DFT results

AgMg(SeO3)2 (space group C2/m, #12) / r2SCAN shifted to the HSE06 gap / index of refraction at 5° to the a-axis for a wavelength of 589 nm 1.89 / refractive index at 589 nm for light polarized nearly perpendicular to the ab plane 2.57 / refractive index along the b axis at 589 nm 4.40